Relaxed structures from a DFT study of interstitial H near the interface of orthorhombic HfO2(100) on amorphous SiO2

They can include metastable forms and reference structures, such as a clean host or a free molecule. Learned potentials proposed many of the starting structures, and made any amorphous part.

A periodic cell (HHf50O174Si37, charge +1), relaxed in HSE06:
262
Lattice="11.2608 0 0 0.0512 11.2991 0 0 0 25.829" pbc="T T T"
O 9.635 7.963 0.009
O 11.154 10.22 0.036
O 6.708 1.069 0.151
O 2.861 6.008 0.157
O 4.929 7.643 0.21
O 9.264 1.901 0.299
O 0.326 6.751 0.324
O 7.23 8.835 0.265
O 4.855 4.132 0.442
O 2.437 10.912 0.386
Hf 2.397 1.828 0.938
Hf 9.07 4.103 0.946
Hf 1.078 4.945 0.94
Hf 3.536 9.281 1.066
Hf 11.246 8.565 1.176
Hf 4.609 5.875 1.269
Hf 6.801 10.674 1.252
Hf 10.417 0.599 1.429
Hf 5.877 2.777 1.357
Hf 8.188 7.367 1.395
O 4.215 1.589 1.79
O 8.754 10.694 1.752
O 10.86 3.692 1.852
O 6.542 6.173 1.881
O 1.846 8.414 1.893
O 7.67 3.311 2.427
O 2.011 3.382 2.438
O 5.311 10.045 2.398
O 0.935 1.083 2.458
O 9.886 7.891 2.546
O 8.848 5.579 2.574
O 4.147 7.866 2.629
O 6.46 1.004 2.723
O 3.229 5.552 2.661
O 10.996 10.177 2.666
O 0.724 6.102 2.946
O 7.477 8.622 2.985
O 3.011 10.67 3.028
O 9.766 1.61 3.119
O 5.297 3.955 3.058
Hf 4.583 0.499 3.586
Hf 0.26 2.824 3.601
Hf 7.022 5.077 3.633
Hf 2.414 7.277 3.59
Hf 9.24 9.642 3.692
Hf 5.625 8.538 3.939
Hf 7.916 1.798 4.008
Hf 3.419 4.037 4.004
Hf 10.263 6.262 3.998
Hf 1.255 10.828 3.97
O 3.475 1.943 4.472
O 10.3 4.206 4.528
O 5.798 6.483 4.481
O 1.256 8.737 4.495
O 8.067 11.043 4.514
O 0.506 1.274 5.036
O 9.535 8.056 5.038
O 5.046 10.302 5.009
O 7.274 3.545 5.066
O 2.74 5.789 5.112
O 1.668 3.522 5.218
O 8.433 5.788 5.192
O 3.926 8.041 5.234
O 10.671 10.325 5.235
O 6.157 1.283 5.31
O 4.647 4.232 5.728
O 0.171 6.49 5.72
O 6.916 8.771 5.665
O 2.444 11.027 5.728
O 9.12 2.005 5.765
Hf 0.095 8.574 6.217
Hf 6.824 10.822 6.218
Hf 2.285 1.777 6.261
Hf 9.074 4.059 6.265
Hf 4.544 6.309 6.253
Hf 10.314 0.608 6.592
Hf 5.827 2.86 6.642
Hf 1.359 5.096 6.645
Hf 8.073 7.371 6.558
Hf 3.639 9.621 6.591
O 6.39 6.184 7.101
O 1.92 8.488 7.122
O 8.643 10.733 7.138
O 4.111 1.722 7.178
O 10.89 3.941 7.181
O 0.816 1.127 7.618
O 9.873 7.901 7.61
O 5.403 10.196 7.636
O 7.61 3.42 7.723
O 3.142 5.63 7.688
O 8.741 5.652 7.81
O 4.26 7.933 7.838
O 11.036 10.143 7.769
O 1.98 3.362 7.917
O 6.506 1.141 7.966
O 0.768 6.223 8.345
O 7.502 8.481 8.318
O 9.717 1.7 8.437
O 5.246 3.921 8.425
O 3.057 10.765 8.368
Hf 9.273 9.578 8.774
Hf 4.691 0.637 8.921
Hf 0.179 2.852 8.93
Hf 6.914 5.207 8.886
Hf 2.49 7.396 8.858
H 7.322 11.074 8.964
Hf 1.216 10.79 9.143
Hf 10.174 6.343 9.166
Hf 7.892 2.017 9.321
Hf 3.414 4.024 9.327
Hf 5.674 8.65 9.272
O 1.186 8.746 9.639
O 5.666 6.563 9.675
O 7.967 11.075 9.688
O 10.258 4.301 9.814
O 3.506 1.94 9.962
O 0.578 1.206 10.161
O 2.723 5.807 10.243
O 9.569 8.1 10.201
O 5.139 10.435 10.219
O 10.571 10.364 10.301
O 7.275 3.716 10.405
O 8.383 5.934 10.381
O 3.859 8.159 10.506
O 6.183 1.451 10.61
O 1.599 3.52 10.601
O 4.628 4.271 11.045
O 11.262 6.523 11.002
O 6.925 8.884 10.956
O 9.116 2.158 11.098
O 2.243 10.822 11.115
Hf 4.445 6.371 11.421
Hf 0.102 8.618 11.405
Hf 2.192 1.566 11.507
Hf 9.01 4.252 11.495
Hf 10.121 0.462 11.689
Hf 6.646 10.901 11.667
Hf 1.249 5.253 11.842
Hf 8.189 7.527 11.815
Hf 5.896 3.031 12.104
O 6.359 6.325 12.144
O 1.791 8.194 12.262
Hf 3.318 9.444 12.292
O 8.478 11.044 12.307
O 10.83 3.961 12.491
O 0.37 1.493 12.685
O 3.016 5.803 12.817
O 9.857 8.165 12.848
O 3.492 1.042 12.933
O 10.973 10.277 12.917
O 8.763 5.785 12.96
O 6.097 1.237 13.12
O 4.607 7.72 13.132
O 5.135 10.355 13.068
O 1.932 3.321 13.249
O 7.476 3.782 13.196
Si 0.329 2.912 13.443
O 7.268 8.243 13.521
O 4.571 3.421 13.587
Si 6.083 7.198 13.553
Si 4.779 0.516 13.775
O 0.816 5.818 13.765
Si 10.313 9.238 13.999
Si 7.808 5.136 14.127
O 2.691 9.844 14.142
Si 2.29 6.112 14.311
Si 3.196 3.52 14.383
O 6.468 5.981 14.593
O 0.316 8.676 14.805
O 11.014 2.726 14.883
O 9.178 9.596 15.089
O 2.924 4.895 15.17
O 2.556 7.433 15.168
Si 1.882 8.908 15.163
O 4.742 0.671 15.395
O 2.848 2.348 15.445
O 8.694 4.979 15.457
O 0.372 0.313 15.959
Si 11.025 1.781 16.197
Si 4.077 1.827 16.357
O 9.479 7.353 16.41
O 5.016 3.156 16.509
O 9.469 1.585 16.574
Si 9.18 8.941 16.595
Si 9.384 5.771 16.705
O 1.802 9.527 16.671
O 10.778 5.022 17.047
Si 0.569 10.47 17.126
O 0.548 2.633 17.318
O 7.451 3.089 17.269
O 7.757 9.149 17.389
O 10.422 9.669 17.355
Si 5.997 3.595 17.718
Si 8.644 2.183 17.825
O 3.649 1.394 17.859
Si 11.036 3.815 18.112
O 6.055 5.167 18.119
O 8.589 5.574 18.077
O 0.9 11.288 18.481
O 8.01 0.966 18.654
O 9.676 3.107 18.672
Si 7.046 8.912 18.859
O 5.525 2.763 19.014
Si 7.297 5.812 18.977
O 5.434 9.056 19.149
Si 4.227 1.859 19.322
O 0.659 4.311 19.336
O 7.28 7.381 19.262
O 1.258 6.883 19.668
Si 8.409 0.091 19.945
O 7.767 9.941 19.873
Si 0.32 10.924 19.945
O 10.036 11.256 20.022
O 4.698 0.555 20.12
O 0.524 9.346 20.055
O 3.269 2.668 20.363
O 7.437 5.067 20.395
Si 1.151 5.425 20.359
O 3.06 8.714 20.383
Si 1.528 8.216 20.548
Si 4.665 8.781 20.572
O 2.619 5.101 20.912
O 0.983 0.445 21.119
O 7.967 0.897 21.246
O 5.064 4.349 21.195
O 5.17 7.433 21.317
Si 3.551 3.904 21.407
O 0.169 5.507 21.647
Si 4.676 0.182 21.698
Si 6.565 4.62 21.674
O 5.044 9.912 21.673
O 1.055 7.925 22.075
O 7.213 3.268 22.248
O 3.254 0.445 22.354
Si 7.225 1.674 22.408
Si 1.682 0.659 22.538
O 5.737 1.066 22.533
O 6.478 5.773 22.811
Si 0.436 6.609 22.806
Si 5.446 7.022 22.859
O 3.354 3.664 23.004
O 1.376 2.127 23.145
O 4.071 6.695 23.629
O 1.231 10.877 23.649
O 10.34 6.748 23.663
O 6.158 8.219 23.716
O 8.078 1.409 23.764
O 1.595 6.208 23.843
Si 2.503 2.839 24.107
Si 2.806 6.947 24.635
O 3.306 1.736 24.949
Si 10.134 6.418 25.247
O 2.635 8.469 25.151
Si 5.862 8.674 25.214
Si 1.137 11.061 25.23
Si 7.898 1.914 25.256
O 1.866 3.562 25.476
O 10.625 4.77 25.506
O 7.404 3.409 25.627
O 5.193 10.094 25.616
O 0.579 1.224 25.763
O 8.593 5.874 25.804

A periodic cell (HHf50O174Si37, charge +1), relaxed in HSE06:
262
Lattice="11.2608 0 0 0.0512 11.2991 0 0 0 25.829" pbc="T T T"
O 9.644 7.976 0.01
O 11.168 10.227 0.042
O 6.714 1.082 0.137
O 2.864 6.011 0.168
O 4.924 7.656 0.232
O 9.273 1.896 0.293
O 0.328 6.754 0.328
O 7.23 8.839 0.293
O 4.864 4.138 0.427
O 2.451 10.918 0.391
Hf 2.414 1.833 0.932
Hf 9.083 4.108 0.936
Hf 1.083 4.941 0.921
Hf 3.549 9.293 1.09
Hf 11.264 8.569 1.177
Hf 6.808 10.697 1.249
Hf 5.888 2.785 1.343
Hf 4.623 5.873 1.267
Hf 10.433 0.601 1.427
Hf 8.206 7.375 1.406
O 4.233 1.591 1.786
O 10.872 3.694 1.841
O 8.756 10.69 1.765
O 6.554 6.18 1.874
O 1.862 8.421 1.908
O 0.956 1.086 2.449
O 7.681 3.32 2.41
O 2.03 3.4 2.42
O 5.351 10.059 2.426
O 9.909 7.898 2.545
O 8.863 5.583 2.569
O 6.478 1.021 2.711
O 3.268 5.579 2.68
O 4.173 7.903 2.671
O 11.006 10.187 2.673
O 0.757 6.101 2.94
O 5.31 3.97 3.042
O 7.503 8.594 3.046
O 3.036 10.672 3.031
O 9.779 1.614 3.11
Hf 4.607 0.514 3.593
Hf 0.283 2.825 3.592
Hf 7.029 5.082 3.619
Hf 2.437 7.295 3.609
Hf 9.247 9.656 3.7
Hf 7.932 1.814 3.991
Hf 3.429 4.052 4.005
Hf 10.304 6.248 3.975
Hf 5.65 8.557 3.982
Hf 1.276 10.824 3.973
O 3.486 1.956 4.46
O 10.323 4.198 4.513
O 5.851 6.511 4.504
O 1.26 8.742 4.51
O 8.063 11.053 4.533
O 0.518 1.271 5.018
O 7.293 3.555 5.046
O 9.549 8.043 5.018
O 5.081 10.325 5.046
O 2.747 5.805 5.118
O 1.684 3.529 5.208
O 8.472 5.759 5.174
O 6.143 1.333 5.276
O 3.954 8.052 5.265
O 10.671 10.32 5.252
O 4.661 4.258 5.715
O 0.168 6.498 5.721
O 2.472 11.036 5.721
O 9.12 1.996 5.755
O 6.947 8.795 5.804
Hf 0.082 8.581 6.246
Hf 2.304 1.784 6.26
Hf 9.088 4.027 6.275
Hf 4.559 6.317 6.276
Hf 6.825 10.938 6.251
Hf 8.159 7.283 6.483
Hf 10.336 0.617 6.595
Hf 1.363 5.1 6.637
Hf 3.657 9.641 6.619
Hf 5.838 2.89 6.651
O 6.41 6.194 7.104
O 1.915 8.53 7.128
O 4.122 1.734 7.188
O 10.907 3.939 7.157
O 8.628 10.776 7.182
H 6.971 8.89 7.527
O 0.839 1.126 7.58
O 9.818 7.948 7.614
O 7.611 3.434 7.706
O 3.136 5.642 7.68
O 5.438 10.194 7.689
O 8.756 5.662 7.799
O 11.01 10.175 7.802
O 6.508 1.166 7.923
O 1.988 3.375 7.912
O 4.25 7.949 7.868
O 0.749 6.246 8.321
O 7.414 8.528 8.325
O 9.746 1.731 8.411
O 5.233 3.947 8.417
O 3.095 10.772 8.374
Hf 4.735 0.658 8.945
Hf 0.187 2.87 8.928
Hf 6.903 5.206 8.894
Hf 2.464 7.388 8.852
Hf 9.252 9.743 8.87
Hf 1.243 10.785 9.14
Hf 10.161 6.401 9.167
Hf 7.909 1.922 9.329
Hf 3.404 4.023 9.34
Hf 5.533 8.692 9.408
O 1.19 8.727 9.639
O 5.655 6.582 9.694
O 10.273 4.338 9.808
O 8.245 11.213 9.948
O 3.52 1.953 9.985
O 0.644 1.223 10.08
O 2.706 5.815 10.241
O 9.522 8.155 10.189
O 10.672 10.354 10.331
O 5.058 10.471 10.31
O 7.268 3.704 10.383
O 8.368 5.958 10.36
O 3.836 8.17 10.54
O 6.169 1.448 10.577
O 1.593 3.531 10.599
O 6.936 8.926 10.933
O 4.626 4.294 11.04
O 11.246 6.555 10.996
O 9.105 2.204 11.125
O 2.216 10.806 11.104
Hf 4.418 6.366 11.446
Hf 0.126 8.643 11.427
Hf 2.155 1.546 11.498
Hf 8.997 4.264 11.468
Hf 9.932 0.411 11.662
Hf 6.695 10.935 11.665
Hf 1.206 5.252 11.834
Hf 8.186 7.535 11.821
Hf 5.884 3.044 12.082
O 6.342 6.34 12.142
O 1.809 8.231 12.286
Hf 3.321 9.515 12.339
O 10.804 3.973 12.486
O 0.269 1.475 12.58
O 8.421 11.059 12.575
O 2.98 5.784 12.813
O 9.851 8.163 12.846
O 3.446 0.916 12.931
O 8.745 5.79 12.947
O 10.941 10.285 12.906
O 6.055 1.259 13.079
O 5.19 10.335 13.095
O 1.885 3.249 13.231
O 7.443 3.795 13.191
O 4.587 7.713 13.152
Si 0.269 2.86 13.391
O 4.507 3.378 13.542
O 7.26 8.247 13.51
Si 6.071 7.207 13.556
Si 4.779 0.497 13.768
O 0.781 5.819 13.752
Si 10.294 9.251 13.996
Si 7.793 5.141 14.119
O 2.703 9.834 14.197
Si 2.254 6.091 14.308
Si 3.145 3.478 14.361
O 6.459 5.99 14.593
O 10.985 2.668 14.844
O 0.303 8.689 14.799
O 2.871 4.853 15.148
O 9.163 9.586 15.098
O 2.522 7.402 15.18
Si 1.865 8.886 15.184
O 4.762 0.678 15.385
O 2.835 2.313 15.44
O 8.683 4.977 15.446
O 0.365 0.286 15.96
Si 11.011 1.755 16.177
Si 4.078 1.82 16.348
O 9.469 7.346 16.413
O 5.001 3.16 16.503
O 9.457 1.562 16.564
Si 9.165 8.932 16.598
Si 9.374 5.763 16.698
O 1.777 9.491 16.697
O 10.769 5.013 17.032
Si 0.552 10.452 17.135
O 0.534 2.626 17.286
O 7.443 3.076 17.253
O 7.741 9.137 17.39
O 10.402 9.66 17.369
Si 5.993 3.59 17.708
Si 8.635 2.168 17.81
O 3.658 1.38 17.851
Si 11.027 3.802 18.092
O 6.053 5.159 18.117
O 8.585 5.562 18.073
O 0.882 11.284 18.483
O 8.003 0.952 18.645
O 9.669 3.093 18.655
Si 7.038 8.902 18.861
O 5.529 2.756 19.006
Si 7.295 5.803 18.976
O 5.426 9.044 19.154
Si 4.234 1.848 19.313
O 0.642 4.301 19.324
O 7.275 7.372 19.265
O 1.242 6.875 19.663
Si 8.398 0.084 19.941
O 7.756 9.933 19.875
Si 0.309 10.916 19.947
O 10.024 11.245 20.035
O 4.707 0.55 20.119
O 0.518 9.339 20.054
Si 1.139 5.413 20.349
O 3.272 2.659 20.351
O 7.436 5.062 20.397
O 3.054 8.699 20.379
Si 1.522 8.206 20.541
Si 4.658 8.774 20.576
O 2.612 5.09 20.891
O 0.975 0.436 21.12
O 7.953 0.902 21.233
O 5.06 4.355 21.183
O 5.167 7.432 21.332
Si 3.549 3.899 21.39
Si 4.676 0.179 21.696
Si 6.558 4.62 21.672
O 0.174 5.496 21.652
O 5.032 9.906 21.677
O 1.059 7.917 22.071
O 3.252 0.45 22.346
O 7.197 3.266 22.252
Si 7.22 1.672 22.404
Si 1.68 0.654 22.535
O 5.737 1.056 22.54
O 6.472 5.769 22.816
Si 0.441 6.604 22.805
Si 5.447 7.023 22.872
O 3.352 3.662 22.988
O 1.375 2.123 23.142
O 4.073 6.704 23.649
O 10.344 6.756 23.661
O 6.165 8.214 23.737
O 1.242 10.873 23.652
O 8.088 1.408 23.753
O 1.597 6.213 23.852
Si 2.507 2.837 24.094
Si 2.805 6.956 24.649
O 3.315 1.738 24.939
Si 7.911 1.92 25.242
Si 10.139 6.43 25.245
O 2.63 8.476 25.172
Si 5.866 8.677 25.233
Si 1.153 11.063 25.231
O 1.874 3.565 25.461
O 10.63 4.776 25.492
O 7.422 3.416 25.612
O 5.201 10.101 25.63
O 0.593 1.227 25.761
O 8.602 5.887 25.809

A periodic cell (HHf50O174Si37, net moment 1 μB), relaxed in HSE06:
262
Lattice="11.2608 0 0 0.0512 11.2991 0 0 0 25.829" pbc="T T T"
O 9.638 7.962 0.011
O 11.158 10.212 0.028
O 6.707 1.067 0.148
O 2.869 6.004 0.154
O 4.935 7.632 0.21
O 9.265 1.9 0.294
O 0.336 6.757 0.32
O 7.233 8.837 0.263
O 4.859 4.134 0.428
O 2.438 10.909 0.384
Hf 2.392 1.825 0.949
Hf 9.071 4.105 0.952
Hf 1.083 4.953 0.963
Hf 3.539 9.283 1.08
Hf 11.245 8.565 1.184
Hf 4.612 5.867 1.282
Hf 6.799 10.674 1.259
Hf 10.415 0.6 1.431
Hf 5.871 2.781 1.358
Hf 8.186 7.367 1.399
O 8.75 10.698 1.748
O 4.212 1.594 1.793
O 10.861 3.687 1.848
O 6.547 6.171 1.875
O 1.849 8.414 1.887
O 0.934 1.08 2.45
O 7.664 3.309 2.421
O 2.006 3.375 2.442
O 5.307 10.042 2.402
O 9.88 7.893 2.548
O 3.205 5.546 2.649
O 8.848 5.578 2.569
O 4.148 7.86 2.629
O 6.453 1.004 2.718
O 10.99 10.179 2.659
O 0.714 6.104 2.935
O 5.287 3.978 3.038
O 7.471 8.625 2.982
O 3.012 10.671 3.023
O 9.761 1.606 3.112
Hf 4.589 0.496 3.602
Hf 0.256 2.823 3.612
Hf 7.022 5.079 3.64
Hf 2.416 7.277 3.598
Hf 9.231 9.648 3.7
Hf 7.909 1.794 4.014
Hf 3.416 4.038 4.014
Hf 10.256 6.264 4.004
Hf 5.624 8.543 3.955
Hf 1.252 10.829 3.969
O 3.488 1.943 4.481
O 10.298 4.21 4.517
O 5.797 6.486 4.474
O 1.249 8.738 4.482
O 8.049 11.039 4.518
O 0.506 1.272 5.024
O 9.523 8.061 5.037
O 5.037 10.302 5.021
O 7.266 3.541 5.053
O 2.735 5.786 5.099
O 1.671 3.513 5.218
O 8.431 5.79 5.19
O 3.915 8.034 5.221
O 10.672 10.326 5.219
O 6.147 1.277 5.305
O 9.121 2.008 5.747
O 4.64 4.227 5.724
O 0.171 6.493 5.706
O 6.901 8.777 5.674
O 2.437 11.027 5.722
Hf 0.084 8.575 6.215
Hf 2.306 1.77 6.282
Hf 9.06 4.06 6.268
Hf 4.541 6.311 6.264
Hf 6.816 10.833 6.266
Hf 10.317 0.613 6.58
Hf 1.352 5.093 6.64
Hf 8.058 7.38 6.576
Hf 3.612 9.611 6.598
Hf 5.81 2.841 6.664
O 6.392 6.176 7.089
O 1.911 8.463 7.1
O 8.656 10.737 7.11
O 4.107 1.71 7.231
O 10.883 3.944 7.16
O 0.818 1.123 7.599
O 9.873 7.896 7.603
O 5.349 10.189 7.65
O 7.604 3.418 7.704
O 3.134 5.623 7.664
O 8.737 5.652 7.81
O 4.265 7.923 7.823
O 11.027 10.143 7.751
O 6.505 1.149 7.932
O 1.973 3.359 7.911
O 0.76 6.203 8.333
O 7.497 8.502 8.312
O 9.722 1.72 8.398
O 5.242 3.94 8.418
O 3.042 10.73 8.374
Hf 2.494 7.374 8.846
Hf 9.264 9.593 8.769
Hf 0.172 2.857 8.92
Hf 6.909 5.208 8.886
Hf 4.758 0.536 9.001
Hf 1.203 10.787 9.133
Hf 10.174 6.356 9.163
Hf 7.894 1.969 9.288
Hf 3.416 3.969 9.329
Hf 5.651 8.731 9.309
H 7.181 10.835 9.406
O 1.173 8.724 9.602
O 5.707 6.595 9.671
O 8.127 11.141 9.726
O 10.266 4.308 9.812
O 3.519 1.913 9.989
O 0.56 1.218 10.124
O 2.726 5.766 10.216
O 9.559 8.103 10.194
O 10.587 10.348 10.295
O 7.26 3.69 10.388
O 8.387 5.924 10.376
O 3.83 8.103 10.456
O 4.791 10.387 10.514
O 6.177 1.395 10.598
O 1.592 3.501 10.598
O 4.639 4.264 11.032
O 11.281 6.535 10.986
O 6.921 8.917 10.971
O 9.109 2.166 11.089
O 2.12 10.811 11.108
Hf 4.454 6.361 11.387
Hf 0.145 8.631 11.397
Hf 2.16 1.539 11.489
Hf 8.999 4.239 11.473
Hf 10.05 0.436 11.669
Hf 6.615 10.883 11.71
Hf 1.246 5.244 11.815
Hf 8.2 7.524 11.799
Hf 5.886 3.017 12.086
O 6.373 6.314 12.126
O 1.841 8.232 12.223
Hf 3.387 9.508 12.181
O 8.435 11.072 12.403
O 10.814 3.974 12.488
O 0.312 1.49 12.654
O 3.019 5.791 12.784
O 9.872 8.154 12.834
O 3.459 0.965 12.916
O 8.76 5.778 12.95
O 10.954 10.285 12.904
O 6.044 1.249 13.122
O 4.62 7.719 13.077
O 1.904 3.302 13.24
O 7.457 3.777 13.19
O 5.177 10.329 13.166
Si 0.298 2.899 13.419
Si 6.085 7.195 13.523
O 7.281 8.229 13.511
O 4.536 3.402 13.562
O 0.819 5.845 13.732
Si 4.748 0.498 13.794
Si 10.32 9.235 13.979
Si 7.794 5.135 14.106
O 2.724 9.873 14.077
Si 2.297 6.133 14.268
Si 3.168 3.528 14.36
O 6.455 5.981 14.577
O 0.338 8.695 14.778
O 11.003 2.724 14.874
O 2.91 4.91 15.141
O 2.58 7.454 15.119
Si 1.918 8.939 15.088
O 9.193 9.583 15.085
O 4.718 0.695 15.413
O 2.826 2.373 15.447
O 8.676 4.978 15.446
O 0.365 0.318 15.952
Si 11.014 1.782 16.186
Si 4.054 1.856 16.356
O 9.493 7.344 16.407
O 4.999 3.182 16.515
O 9.458 1.589 16.574
Si 9.207 8.933 16.586
O 1.842 9.548 16.611
Si 9.377 5.763 16.688
O 10.768 5.009 17.035
Si 0.602 10.46 17.096
O 0.534 2.624 17.319
O 7.439 3.096 17.271
O 10.46 9.651 17.343
O 7.79 9.148 17.396
Si 5.987 3.609 17.718
Si 8.633 2.189 17.822
O 3.627 1.427 17.862
Si 11.027 3.811 18.107
O 6.05 5.181 18.123
O 8.585 5.573 18.065
O 0.944 11.26 18.465
O 7.995 0.977 18.659
O 9.666 3.11 18.674
Si 7.07 8.914 18.86
O 5.516 2.779 19.018
Si 7.302 5.817 18.974
O 5.455 9.055 19.146
Si 4.219 1.873 19.321
O 0.651 4.316 19.33
O 7.3 7.385 19.271
O 1.261 6.885 19.665
Si 8.425 0.099 19.938
O 7.785 9.946 19.877
Si 0.34 10.924 19.924
O 10.055 11.274 19.97
O 4.69 0.559 20.105
O 0.525 9.346 20.065
O 3.268 2.671 20.377
O 7.437 5.065 20.389
Si 1.149 5.425 20.355
O 3.069 8.71 20.372
Si 1.535 8.216 20.547
Si 4.675 8.781 20.564
O 2.618 5.101 20.908
O 0.988 0.446 21.11
O 5.063 4.354 21.207
O 8.005 0.895 21.253
O 5.179 7.436 21.316
Si 3.549 3.909 21.419
O 0.171 5.51 21.646
Si 4.677 0.187 21.683
Si 6.569 4.622 21.672
O 5.048 9.917 21.66
O 1.067 7.921 22.073
O 7.222 3.267 22.235
O 3.258 0.447 22.346
Si 7.239 1.673 22.402
Si 1.685 0.661 22.534
O 5.748 1.069 22.506
O 6.491 5.778 22.806
Si 0.446 6.608 22.81
Si 5.453 7.024 22.86
O 3.347 3.671 23.013
O 1.378 2.131 23.138
O 4.077 6.688 23.622
O 1.235 10.88 23.645
O 10.349 6.749 23.665
O 6.158 8.223 23.716
O 8.076 1.409 23.765
O 1.609 6.205 23.837
Si 2.496 2.841 24.118
Si 2.817 6.945 24.638
O 3.3 1.731 24.947
O 2.65 8.469 25.143
Si 5.862 8.671 25.221
Si 1.14 11.058 25.23
Si 7.896 1.915 25.259
Si 10.141 6.419 25.253
O 1.864 3.562 25.485
O 10.632 4.775 25.513
O 7.405 3.41 25.622
O 5.192 10.091 25.619
O 0.578 1.22 25.757
O 8.596 5.874 25.801
